DFT results

FeSi-type RuSi [P213], (100) surface, ending in Ru over Si, from the bulk band edges / HSE06 / ionization potential 4.70 eV
RuGa₂ [Fddd], (010) face, Ga termination above Ru, from the bulk band edges / HSE06 / ionization potential 4.53 eV
BaMg2Bi2 [P-3m1], (10-11) surface, ending in Mg over Bi, from the bulk band edges / HSE06 / ionization potential 3.80 eV
RbInS₂ [C2/c], (110) face, 2 S termination above In, from the bulk band edges / HSE06 / ionization potential 6.07 eV
Na2Ta4O11 [R-3c], (01-12) surface, ending in 0.5 Na (out of NaO) over O, 2 O, Ta, O, Ta, O, Ta, 2 O, O, NaO and TaO, from the bulk band edges / r2SCAN / ionization potential 7.72 eV
Sr₆Y₂Al₄O₁₅ [C2], (100) face, O termination above O and Al, from the bulk band edges / r2SCAN / ionization potential 6.47 eV
Ca11Si4O18S [I4/mmm], (101) surface, ending in Ca over 2 O, from the bulk band edges / r2SCAN / ionization potential 5.33 eV
La₃Bi₅O₁₂ [I4̄3m], (211) face, 2 La termination above Bi₂O₄, from the bulk band edges / HSE06 / ionization potential 5.88 eV
GdTa₃O₉ [P2₁/m], (102̄) face, 2 O termination above 2 O and O, from the bulk band edges / HSE06 / ionization potential 8.64 eV
pinchite (Hg₅O₄Cl₂), (130) face, Cl (out of Hg₂Cl) termination above Cl, HgO₂, 2 O, Hg, 2 Hg (out of Hg₂Cl) and 2 Hg, from the bulk band edges / HSE06 / ionization potential 7.38 eV
Ca₃La₂Si₄ [P2₁/c], (010) face, CaLa termination above Si, from the bulk band edges / HSE06 / ionization potential 2.55 eV
RbGdS₂ [R3̄m], (101̄1) face, a half-occupied layer of Rb termination above S, from the bulk band edges / HSE06 / ionization potential 4.89 eV
Pb₂(SO₄)F₂ (lead fluoride sulfate) [C2/c], (311̄) face, PbO₃F termination above S, from the bulk band edges / r2SCAN / ionization potential 6.38 eV
Cu₂ScO₄ [C2/c], (110) face, a half-occupied layer of Cu termination above ScO, from the bulk band edges / r2SCAN / ionization potential 6.20 eV
rock-salt calcium sulfide [Fm3̄m], (110) face, CaS termination above CaS, from the bulk band edges / r2SCAN / ionization potential 5.12 eV
K₂Cu₃(SeO₃)₄ [P1̄], (010) face, K termination above O, from the bulk band edges / HSE06 / ionization potential 6.39 eV